{"compound": "PdPtHfY", "space_group": "#216", "method": "DFT (PBEsol)", "volume [Å³/atom]": 19.1}